First-principles data

optB86b-vdW predicts that MgNi$_{12}$Si$_3$ (space group P4/mmm, #123) has a calculated band gap of 0.00 eV.
r²SCAN gives AgCuInY (space group F$\bar{4}$3m, #216) a formation energy of -0.37 eV/atom.
PBEsol gives Hf$_3$InO (space group Cmcm, #63) a volume of 17.3 Å³/atom.
PBEsol predicts that Rh3Ni2Cu (space group P3m1) has a magnetic moment of 0.34 μB/atom.
HSE06 predicts that ClFRb (space group I4/mmm, #139) has a calculated band gap of 4.75 eV.
HSE06 predicts that wolframite-type MgO$_4$W (space group P2/c, #13) (+1% (001) biaxial strain) has a longest distance from W to its first shell of neighbours of 2.136 Å and a strain normal to the (001) plane of -0.637 %.
As measured, N3Na (R-3m) has a static permittivity of 6.4. PBEsol gives N$_3$Na (space group R$\bar{3}$m, #166) a static dielectric constant of 4.9.
r²SCAN gives Fr2CuF5 (space group P4/mmm) a spin polarisation near the Fermi level of 69.42 % and a largest spin moment on one atom of 1.081 μB.